Computed values

Within PBEsol, SnNi$_3$Ge$_2$ [P6/mmm] is found to have a volume of 14.6 Å³ per atom.